DFT results

Task: estimate the HSE06 result for a neutral missing Si atom (v_Si) (next to 8 Ni and 1 Pt) in PtNi3Si2 (space group P4mm) (calculated in a cell of 24 atoms).
Answer: density of states within about 0.4 eV of the Fermi energy 0.289 states/eV per atom

Task: estimate the r2SCAN result for In2BiSe3S (space group C2/m).
Answer: density of states within about 0.4 eV of the Fermi energy 0.251 states/eV per atom

Q: What does HSEsol give for V3Co (space group Pm-3n)?
A: The density of states within about 0.4 eV of the Fermi energy is 0.533 states/eV per atom.

Q: What does HSE06 give for C at the N position (C_N) (site 2 of 3) in Nb4VN5 (space group P-6m2) (1-in-20 replacement)?
A: The density of states within about 0.4 eV of the Fermi energy is 0.155 states/eV per atom.